First-principles data

Within r2SCAN, an O atom (bonded to 3 In; 3.20 Å from the defect) at an O vacancy holding one H (charge +1; as H on metal; the missing O was bonded to 3 In and 1 Zn; nearest metals In at 2.0 Å, Zn at 2.5 Å, In at 2.6 Å, In at 2.8 Å and In at 3.0 Å) in amorphous oxide of In and Zn in the atomic ratio 5:1 (remark: not checked against measurements; a learned potential made the glass; without the cell's charged background, about 0.2 eV higher per unit of positive charge; with the core hole its sign may differ) is found to have an O 1s BE shift (initial state only) vs. mean O BE of the defect-free film of -0.38 eV and an initial-state O 1s core-level shift (CLS) from the same atom's binding energy in the pristine structure of 0.13 eV.
Within r2SCAN, a Zn atom (neighbours O at 1.87, 1.93, 2.01 and 2.03 Å; nearest metal Zn at 2.97 Å; 4.43 Å from the defect) at an O vacancy (charge +1; the missing O was bonded to 1 In, 1 Ga and 1 Zn; nearest metals Ga at 1.7 Å, In at 2.3 Å, Zn at 2.4 Å, In at 2.9 Å and Zn at 3.2 Å) in amorphous oxide with a metal composition of In:Ga:Zn = 4:2:3 (remark: a learned potential made the glass; it may ionize in a larger cell; this form is never the stable one in HSE06) is found to have a s-orbital spin population in the atom's PAW sphere of 0.003 electrons, a p-projected spin density integrated over the atomic PAW sphere of 0.002 electrons and a d-projected spin population within the atomic PAW sphere of 0.002 electrons.
Within RPBE//rev-vdW-DF2, the bond scission of adsorbed CH$_{3}$I that gives CH$_{3}$* and I* on cobalt (0001) is found to have an E$_{a}$ from the adsorbed reactant of 0.36 eV and an apparent activation energy relative to the gas-phase reactant of 0.21 eV.
An N atom (in C6H18HfN3; bonded to 2 C and Hf) of the adsorbed product of the step O-H* + Hf(NMe2)4 → O-Hf(NMe2)3* + HNMe2 on ZnO(0001) (wurtzite, hydroxylated, 5.6 bridging OH/nm²) (adsorbate coverage of 0.92 per nm²) was studied in r²SCAN ΔSCF on r²SCAN+rVV10 geometries (remark: its lab check passed, but had no case like this; the slab has an unscreened polarization field; the slab's own field lowers the top's lines by roughly 0.2 eV against the substrate's; the product may have lower forms), where its N 1s XPS binding energy referred to the vacuum level of the surface before adsorption and calibrated to a single measured peak equals 401.09 eV.
*PF$_{2}$ → *PF + *F on RuAl(100) (Al-terminated) was studied in RPBE//rev-vdW-DF2 (remark: further bonds break past the saddle), where its E$_{a}$ from the adsorbed reactant equals 0.21 eV.
Within HISS, Bi on the Si site in β-silicon nitride (P6$_{3}$/m) (spin magnetic moments of 1 and 0 μB in charge states 0 and -1, respectively, metastable in charge state 0) (remark: it has rearranged away from the named sites; one charge is never the lowest (negative U); such barriers missed their lab check, and real ones can be far lower) is found to have a classical hole capture barrier at charge -1 from the configuration coordinate diagram of 0.50 eV and a hole capture barrier from Marcus theory (initial charge state -1) of 0.39 eV.
Within r²SCAN+rVV10 on rescaled r²SCAN geometries, an O interstitial in niobium (Im$\bar{3}$m) (H$_{2}$O and H$_{2}$ partial pressures of 1 bar each, compound formation neglected) (remark: the same calculation in r2SCAN missed its lab check on heats of solution; beyond the dilute limit, so only a formal value) is found to have a log10 of the oxygen solubility (atoms per host atom) at 100 °C of 27.4, a log10 of the oxygen solubility (atoms per host atom) at 400 °C of 14.5 and a log10 of the oxygen solubility (atoms per host atom) at 800 °C of 8.7.
SiI$_{3}$OC(CH$_{3}$)(CHC(CH$_{3}$)(O))/NiSi$_{2}$(111) (Si-terminated) was studied in rev-vdW-DF2 (remark: this method missed its lab check on binding energies; a lower, chelated state may have been missed), where its Gibbs free energy change on adsorption (harmonic) at 200 °C and 10 Pa equals -0.36 eV, its Gibbs free energy change on adsorption (harmonic) at 300 °C and 10 Pa equals -0.03 eV and its Gibbs free energy change on adsorption (harmonic) at 400 °C and 10 Pa equals 0.29 eV.
Within ωB97M-V without VV10//ωB97X-D3(BJ), gaseous InHEt2 (name: diethylhydridoindium) is found to have an electric dipole moment of 0.66 D.
Within r²SCAN+rVV10, SiCl$_{4}$ on Mo(110) with one threefold-hollow O per two surface Mo atoms in a (2×1) arrangement (molecularly adsorbed at 0.89 per nm²) (remark: at best metastable, as a reacted form is lower in r2SCAN+rVV10) is found to have a minimum non-bonding separation of adsorbate Cl from surface Mo of 3.45 angstrom and a maximum adsorption-induced Si–Cl bond length change of 0.013 angstrom.
Bis(ethylcyclopentadienyl)ruthenium adsorbed on a full inhibitor layer of butanal (bound by butanal + H* → C4H9O*; 3.0 per nm²) on hydroxylated monoclinic ZrO$_{2}$ ($\bar{1}$11) surface with a bridging OH density of 4.5 nm⁻² (surface cell area 1.33 nm², p = 10 Pa) was studied in transition-state theory on rev-vdW-DF2//r²SCAN+rVV10 (remark: not checked against measurements; with estimated vibrations), where its lg θ$_{eq}$ for molecular adsorption at 250 °C, with no reactions considered equals -9.9.
Within r²SCAN+rVV10, a free-standing (100) film of 6 cation layers cut from brookite (Pbca) TiO2 (indexed on a 9.2 × 5.4 × 5.1 Å cell, with 1 × (O replaced by 2 Cl) on each face per 28 Å² cell) (remark: not checked against measurements) is found to have a mean surface M–(μ_3-O) bond distance of 1.94 angstrom and a mean QTAIM charge of surface O with 3 nearest-neighbour cations of -1.16 e.
the reaction SiH$_{3}$(CH=CH2)(g) + e⁻ → SiH$_{3}$(g) + C$_{2}$H$_{3}$⁻(g) was studied in ωB97M-V//ωB97X-D3(BJ) (remark: not checked against measurements), where its thermodynamic threshold energy at 0 K equals 3.43 eV.
H_i in a-In-Ga-O (In:Ga = 2:1) (simulation cell of 180 atoms, sample ID 5) was studied in r2SCAN (remark: a learned potential made the glass; not checked against measurements; the RPA puts such levels lower in energy; the trap may ionise in a larger cell), where its trap depth below E$_{C}$ of the (+1/-1) level, with the energetically preferred site taken for each charge equals -1.04 eV.
Within r2SCAN, a Ga atom (bonded to 4 O; 3.44 Å from the defect) at interstitial H (charge -1; as a hydroxyl; nearest metals In at 2.3 Å, Ga at 2.5 Å, In at 2.5 Å, Ga at 2.8 Å and Zn at 3.0 Å) in InGaZnO$_{4}$ quenched into the amorphous state at 3 K ps⁻¹ (remark: not checked against measurements; a learned potential made the glass; metals trap two of the electrons, and in HSE06 such forms are almost never as stable as charge +1; without the cell's charged background, about 0.2 eV higher per unit of positive charge; with the core hole its sign may differ) is found to have a Ga 1s BE shift (initial state only) vs. mean Ga BE of the defect-free film of -0.08 eV and an initial-state Ga 1s core-level shift (CLS) from the same atom's binding energy in the pristine structure of 0.17 eV.
Within HSE06 + Boltzmann transport with a constant mean free path, Ca$_{2}$Rh$_{5}$B$_{4}$ (Fmmm) (r2SCAN-relaxed structure, a < b < c) (remark: the same calculation in r2SCAN missed its lab check) is found to have a single-band carrier concentration at 295 K from the absolute value of the mean R$_{H}$ of 1.39 ×10²² cm⁻³ and a Hall mobility per nanometre of carrier mean free path (T = 295 K) of 2.35 cm²/(V s).